LDA gives Ti2IrPtGe2 (P-4m2) a cell volume per atom of 17 A^3/atom.